First-principles data

| Crystal | Symmetry | Theory | Computed energy gap [eV] |
|---|---|---|---|
| Be2Si2As3P | C2 | DFT-HSE06 | 1.58 |